First-principles data

clean Si(111) 2×2 surface with Si adatoms, reaction Si2Cl6(g) → Si2Cl5* + Cl* (dissociative adsorption; Si2Cl5 goes to the Si rest atom and Cl to the Si adatom) at an adatom and the nearest rest atom (bare Si and bare Si), 1.54 nm² cell | rev-vdW-DF2//r2SCAN+rVV10 (remark: not checked against measurements) | adsorption energy before reaction (negative if bound): -0.52 eV | reaction energy (from the separated reactants to the product): -2.31 eV
amorphous In-Zn mixed oxide with a molar In-to-Zn ratio of 5:1, In atom (bonded to 5 O; 3.43 Å from the defect) at an O vacancy holding one H (charge -1; as H on metal; the missing O was bonded to 3 In; nearest metals In at 1.8 Å, In at 2.1 Å, In at 2.4 Å, In at 3.4 Å and In at 3.6 Å) | r²SCAN (remark: such values missed their lab check, which had only other elements; a learned potential made the glass; it may ionize in a larger cell; metals trap two of the electrons, and in HSE06 such forms are almost never as stable as charge +1) | quadrupole coupling C_Q of ¹¹⁵In: 230 MHz | field-gradient asymmetry η: 0.35
4H-carborundum, S–F complex (S_C–F_i), 4H polytype, charge 0, spin 1/2, on the hexagonal site of C, about Cs symmetry, nucleus: Si with 4 C at 1.88 to 1.89 Å, 2.73 Å from the atom with the most spin | HSE (remark: probably depends on the cell's size; the isotropic part lacks core polarization) | principal ²⁹Si hyperfine value (smallest in size): 0.67 MHz | principal ²⁹Si hyperfine value (middle in size): 7.09 MHz | principal ²⁹Si hyperfine value (largest in size): 7.12 MHz
alpha-aluminium oxide in R-3c, O-site B (B_O), in the growth that favours it most, with chemical potentials relative to the elements of -0.09 eV for B and -5.51 eV for O | r2SCAN with HSE06 band edges (remark: an unsure finite-size correction; not checked against measurements) | formation energy with Fermi level at valence band top (charge +4): -9.17 eV